Within GFN1-xTB (tight binding), Nb5Se4 [I4/m] (uniaxially strained by -0.75% along [100]) is found to have a mean density of states in a window of roughly ±0.2 eV centred on EF of 1.502 states/eV per atom.

VAg8 [I4/mmm] was studied in PBEsol, where its mean density of states in a window of roughly ±0.2 eV centred on EF equals 0.688 states/eV per atom, its spin polarization near the Fermi level equals 47.42 % and its largest atomic spin magnetic moment equals 2.537 Bohr magnetons.